rev-vdW-DF2 gives the reaction ZrCpCl* → ZrCl* + (Cp)* on Si-terminated ZrSi2(021) (axes c < a < b) (remark: DFT didn't follow the whole path) a r(Zr···C) of the scissile bond in the transition structure of 2.59 Å, an abs(ν_imag) at the TS, rigid slab of 57 cm-1, a q_ads(TS), net Bader charge of 0.48 e and a ΔE_ZPE‡ for the forward reaction of -0.09 eV.